formula & symmetry & system & functional & remark & log10 of the vacancies per host atom needed to trap half of the He (100 °C) & log10 of the vacancies per host atom needed to trap half of the He (400 °C) & log10 of the vacancies per host atom needed to trap half of the He (800 °C) \\
\hline
vanadium disilicide & P6_222 & one He atom captured by the V monovacancy & r²SCAN+rVV10 on rescaled r²SCAN geometries & not checked against measurements & -51.4 & -28.4 & -17.7 \\
dinickel silicide & Pnma & one He atom captured by the Si monovacancy & RPBE on rescaled r²SCAN geometries & not checked against measurements & -34.6 & -19.6 & -12.6 \\